Computed values

* orthorhombic LaTiO3, kelvin: 600: PBEsol+DMFT on the frontier bands at 600 K, paramagnetic paramagnetic DMFT energy gap in a low-energy model of the frontier bands 0.8 eV, long-lived local moment along one axis from paramagnetic DMFT on the frontier bands 1 Bohr magnetons, single-axis instantaneous local moment (frontier-band DMFT) 1 Bohr magnetons; vs measured: LaTiO3 (orthorhombic perovskite, Pbnm, Pnma): band gap = 0.2 eV
* orthorhombic Na2MnO4 [Cmcm], bands: r2scan, kelvin: 600: r2SCAN+DMFT on the frontier bands at 600 K, paramagnetic paramagnetic DMFT energy gap in a low-energy model of the frontier bands 4.0 eV, long-lived local moment along one axis from paramagnetic DMFT on the frontier bands 1 Bohr magnetons, single-axis instantaneous local moment (frontier-band DMFT) 1 Bohr magnetons
* monoclinic SrCuF5 [C2/c], bands: r2scan, kelvin: 600: r2SCAN+DMFT on the frontier bands at 600 K, paramagnetic paramagnetic DMFT energy gap in a low-energy model of the frontier bands 5.6 eV, long-lived local moment along one axis from paramagnetic DMFT on the frontier bands 2 Bohr magnetons
* tetragonal LiTiO2 [I4_1/amd], bands: r2scan, kelvin: 600: r2SCAN+DMFT on the frontier bands at 600 K, paramagnetic paramagnetic DMFT energy gap in a low-energy model of the frontier bands 0.0 eV, long-lived local moment along one axis from paramagnetic DMFT on the frontier bands 0.2 Bohr magnetons, single-axis instantaneous local moment (frontier-band DMFT) 1 Bohr magnetons
* monoclinic Ca4MnO5 [C2/m], kelvin: 600: PBEsol+DMFT on the frontier bands at 600 K, paramagnetic paramagnetic DMFT energy gap in a low-energy model of the frontier bands 4.2 eV, long-lived local moment along one axis from paramagnetic DMFT on the frontier bands 5 Bohr magnetons, single-axis instantaneous local moment (frontier-band DMFT) 5 Bohr magnetons
* Rb2MnCl5 [P4/mmm], bands: r2scan, kelvin: 600: r2SCAN+DMFT on the frontier bands at 600 K, paramagnetic paramagnetic DMFT energy gap in a low-energy model of the frontier bands 2.1 eV, long-lived local moment along one axis from paramagnetic DMFT on the frontier bands 3.9 Bohr magnetons, single-axis instantaneous local moment (frontier-band DMFT) 3.88 Bohr magnetons
* hexagonal V3O7 [P6_3/m], kelvin: 600: PBEsol+DMFT on the frontier bands at 600 K, paramagnetic paramagnetic DMFT energy gap in a low-energy model of the frontier bands 0.0 eV, mass enhancement from frontier-band DMFT 1.4, electronic specific heat coefficient per formula unit (frontier-band DMFT) 17.0 mJ/(mol K²), long-lived local moment along one axis from paramagnetic DMFT on the frontier bands 0.2 Bohr magnetons, single-axis instantaneous local moment (frontier-band DMFT) 0.58 Bohr magnetons
* NaRhF6 [I-4m2], bands: r2scan, kelvin: 600: r2SCAN+DMFT on the frontier bands at 600 K, paramagnetic paramagnetic DMFT energy gap in a low-energy model of the frontier bands 5.0 eV, long-lived local moment along one axis from paramagnetic DMFT on the frontier bands 2 Bohr magnetons
* tetragonal KV4O8 [I4/m], bands: r2scan, kelvin: 600: r2SCAN+DMFT on the frontier bands at 600 K, paramagnetic paramagnetic DMFT energy gap in a low-energy model of the frontier bands 0.0 eV, long-lived local moment along one axis from paramagnetic DMFT on the frontier bands 1.1 Bohr magnetons
* trigonal RaRu2O6 [P-31m], kelvin: 600: PBEsol+DMFT on the frontier bands at 600 K, paramagnetic paramagnetic DMFT energy gap in a low-energy model of the frontier bands 2.2 eV, long-lived local moment along one axis from paramagnetic DMFT on the frontier bands 2.9 Bohr magnetons, single-axis instantaneous local moment (frontier-band DMFT) 2.94 Bohr magnetons
* monoclinic RbAgF5 [P2_1], kelvin: 600: PBEsol+DMFT on the frontier bands at 600 K, paramagnetic paramagnetic DMFT energy gap in a low-energy model of the frontier bands 3.8 eV, long-lived local moment along one axis from paramagnetic DMFT on the frontier bands 1 Bohr magnetons, single-axis instantaneous local moment (frontier-band DMFT) 1 Bohr magnetons
* spinel LiV2O4, bands: r2scan, kelvin: 600: r2SCAN+DMFT on the frontier bands at 600 K, paramagnetic paramagnetic DMFT energy gap in a low-energy model of the frontier bands 0.0 eV, long-lived local moment along one axis from paramagnetic DMFT on the frontier bands 1.3 Bohr magnetons
* Ba2HfNbO6 [Fm-3m], bands: r2scan, kelvin: 600: r2SCAN+DMFT on the frontier bands at 600 K, paramagnetic paramagnetic DMFT energy gap in a low-energy model of the frontier bands 0.0 eV, long-lived local moment along one axis from paramagnetic DMFT on the frontier bands 0.5 Bohr magnetons
* ferrous pseudobrookite (FeTi2O5), kelvin: 600: PBEsol+DMFT on the frontier bands at 600 K, paramagnetic paramagnetic DMFT energy gap in a low-energy model of the frontier bands 0.7 eV, long-lived local moment along one axis from paramagnetic DMFT on the frontier bands 4 Bohr magnetons, single-axis instantaneous local moment (frontier-band DMFT) 3.98 Bohr magnetons